- Au1 Ba2 Si1 (11-20) in No. 160, t$_{film}$ = 8.9 Å: r2SCAN ⟨d$_{NN}$⟩ 2.877 Å, film thickness (nucleus to nucleus) 6.979 Å, minimum interatomic distance 2.467 Å
- Pb3 Se4 Sn1 in No. 139, point defect $\mathrm{Li_{i}}$[0], 32-atom simulation cell, with respect to the elemental phases: r2SCAN formation energy E$_{f}$ -0.41 eV
- AuAgIn in P3m1: r2SCAN+SOC (remark: doubtful) electronic density of states near the Fermi level (within about 0.4 eV) 0.280 states/eV per atom
- Al1 Ca1 Pt2 Sc1 in No. 119: PBEsol B$_{0}$ 104 GPa
- Cd1 Cs1 Na1 O2 in No. 15: PBEsol shear sound speed (polycrystalline) 1.487 km/s, elastic Debye temperature θ$_{D}$ 188.2 K
- In3 S2 Se2 (1 1 0) in No. 12, t$_{film}$ = 7.4 Å: HSE06 WF 5.03 eV
- K2B4BiPO12 in P-1: r2SCAN+rVV10 (remark: doubtful: it includes the strain energy of another functional's geometry) energy relative to the composition-weighted average of KB$_{2}$BiO$_{6}$ and KB$_{2}$PO$_{6}$ in their R-3 forms 23.87 meV/atom
- Sr2GeNAs in P21/m, (010) surface, 5.9 Å film: LDA (remark: doubtful: it includes the strain energy of another functional's geometry) surface formation energy 0.76 J m⁻²